First-principles data

Crystal & Space group & Method & Result \\
\hline
Cu2WP2Cl2 & Fmm2 & LDA & computed smallest direct gap 0.818 eV \\
Cd4HgSe5 & Imm2 & PBEsol & formation energy -0.5 eV per atom \\